First-principles data

When a surface Hf atom (bonded to 5 O and F, and to O of the adsorbate; 3.9 Å below the adsorbate-free surface's top heavy atom; one of 2 alike) beside adsorbed atomic O on am-HfO2 with a surface F concentration of 6.7 at./nm² (at a coverage of 0.84/nm²) is calculated with r2SCAN on r2SCAN+rVV10 geometries (remark: one small patch, and a learned potential made the glass; the surface is metastable, as it has a lower form; a bond of the surface opens), the Bader charge of Hf (ground state) is 2.67 e, the Bader charge of Hf (with the core hole, counting its charge) is 2.79 e and the range of the initial-state Hf 4f7/2 shifts over the like atoms (highest less lowest) is 0.09 eV.
We ran r2SCAN on r2SCAN+rVV10 geometries on a Hf atom (bonded to 4 Cl, and to C of the surface) of intact adsorbed HfCl4 on bare diamond(100), with symmetric dimers (2×1) (coverage 0.99 per nm²) (remark: a lower magnetic state wasn't used) and found that its Bader charge of Hf (ground state) is 2.31 e.